DFT results

With HSE06 (partly with r²SCAN force constants) + T-matrix and Boltzmann transport, we obtain for Er_Zn in rhombohedral IGZO (R3m, No. 160) (ordered host, 1×10²⁰ defects per cm³ in charge state +1, excluding free-carrier scattering) (remark: the same calculation in r2SCAN missed its lab check on dopants that give free carriers; the real, disordered material conducts heat much less well) a mean phonon-defect scattering rate τ⁻¹ at 1.5 THz from the mass perturbation V_M alone of 2.2 ns⁻¹.